Computed values

An In atom (with a share of the trapped electrons; neighbours O at 2.11 and 2.21 Å; nearest metal Zn at 2.66 Å; 2.28 Å from the defect) at an O vacancy holding one H (charge -1; as H on metal; the missing O was bonded to 2 In and 1 Zn; nearest metals Zn at 1.8 Å, In at 2.3 Å, In at 2.3 Å, Ga at 3.2 Å and Ga at 3.7 Å) in low-density a-InGaZnO4 (ρ = 4.75 g/cm³) was studied in r²SCAN (remark: not checked against measurements; a learned potential made the glass; metals trap two of the electrons, and in HSE06 such forms are almost never as stable as charge +1; without the cell's charged background, about 0.2 eV higher per unit of positive charge; with the core hole its sign may differ), where its initial-state contribution to the In 1s binding energy shift from the average over In atoms in the defect-free film equals 0.34 eV and its initial-state contribution to the In 1s binding energy shift, referenced to the same atom with no defect present equals -0.01 eV.
Within r²SCAN, an In atom (with a share of the trapped electrons; neighbours O at 2.09, 2.12, 2.19 and 2.53 Å; nearest metal In at 2.93 Å; 4.32 Å from the defect) at interstitial H (charge -1; as a hydroxyl; nearest metals Ga at 2.5 Å, Ga at 2.6 Å, In at 2.7 Å, In at 2.7 Å and In at 2.8 Å) in In-Ga-Zn oxide (amorphous, 2:1:1 metal atomic ratio) (remark: not checked against measurements; a learned potential made the glass; metals trap two of the electrons, and in HSE06 such forms are almost never as stable as charge +1; includes a lasting rearrangement of the glass; without the cell's charged background, about 0.2 eV higher per unit of positive charge; with the core hole its sign may differ) is found to have an initial-state contribution to the In 1s binding energy shift from the average over In atoms in the defect-free film of 0.72 eV and an initial-state contribution to the In 1s binding energy shift, referenced to the same atom with no defect present of 0.53 eV.
Within r²SCAN, an In atom (bonded to 5 O; 2.26 Å from the defect) at an O vacancy holding one H (charge -1; as H on metal; the missing O was bonded to 3 In and 1 Zn; nearest metals In at 1.7 Å, In at 2.0 Å, In at 2.3 Å, In at 3.5 Å and In at 3.9 Å) in In-Ga-Zn oxide (amorphous, 10:1:1 metal atomic ratio) (remark: not checked against measurements; a learned potential made the glass; it may ionize in a larger cell; metals trap two of the electrons, and in HSE06 such forms are almost never as stable as charge +1; without the cell's charged background, about 0.2 eV higher per unit of positive charge; with the core hole its sign may differ) is found to have an initial-state contribution to the In 1s binding energy shift from the average over In atoms in the defect-free film of 0.13 eV and an initial-state contribution to the In 1s binding energy shift, referenced to the same atom with no defect present of 0.32 eV.
An In atom (bonded to 5 O; 2.79 Å from the defect) at interstitial H (charge +1; as a hydroxyl; nearest metals Zn at 2.5 Å, In at 2.5 Å, Zn at 2.8 Å, In at 2.8 Å and Zn at 2.8 Å) in In-Ga-Zn oxide (amorphous, 1:3:6 metal atomic ratio) was studied in r²SCAN (remark: not checked against measurements; a learned potential made the glass; without the cell's charged background, about 0.2 eV higher per unit of positive charge; with the core hole its sign may differ), where its initial-state contribution to the In 1s binding energy shift from the average over In atoms in the defect-free film equals 0.34 eV and its initial-state contribution to the In 1s binding energy shift, referenced to the same atom with no defect present equals 0.18 eV.